First-principles data

Calculations on HgAl2Po4 [I-4] (+2% biaxial strain in the (001) plane) with PBEsol yield a volume of 34.9 Å³/atom.
With HSE06+D3, we obtain for CH7P7O4 [Pc, #7] a conduction-band effective mass of 2.54 m0.
With PET-OMat-S (machine-learned potential), we obtain for Nb2CoCu [I4/mmm] a second-order elastic constant C44 of 76.63 GPa and a Poisson's ratio (Voigt–Reuss–Hill average) of 0.409.
With vdW-DF3-opt2, we obtain for zinc-blende BeS [F-43m] (-2% biaxial strain in the (001) plane) a volume of 14.0 Å³/atom.
Calculations on Al6 As2 N3 P1 [Cm, #8] with r2SCAN yield a calculated bandgap of 0.00 eV.
With PBEsol, we obtain for barium palladium oxide (BaPdO3) [P6_3/mmc, #194] a volume of 14.5 Å³/atom.
With r2SCAN, we obtain for K2CuAuC4 [P4/mmm] a conduction-band effective mass of 0.46 m0.
Calculations on uranium antimonide (USb2) [P4/nmm, #129] with PBEsol (remark: not the ground state; doubtful: differences from other cells or methods may come from unequal k-meshes, smearings or other settings) yield a DOS spin polarization near E_F of 82.69 %.
With SevenNet-0 (machine-learned potential), we obtain for K2 O7 Pb1 Sn2 Sr1 [P3, #143] a volume of 21.6 Å³/atom.
With r2SCAN, we obtain for intermetallic CrNi3 [Pmmm, #47] (+1.5% biaxial strain in the (001) plane, other dimensions held) a density of states within about 0.2 eV of the Fermi energy of 1.108 states/eV per atom, an average Fermi velocity of 2.185 10⁵ m/s, a DOS spin polarization near E_F of 13.43 %, a maximum spin magnetic moment on a single atom of 2.560 Bohr magnetons, an E(ε) − E(0) of 7.724 meV per atom and a mean in-plane normal stress in the tension-positive convention of 6.126 GPa.
Calculations on tungsten molybdenum oxide (W3MoO12) [I4mm, #107] with GW (G0W0@HSE06) yield a calculated minimum direct band gap of 1.444 eV.
Calculations on MgSnSe2 [P4/nmm] with SOGGA yield an E_form of -0.79 eV atom⁻¹.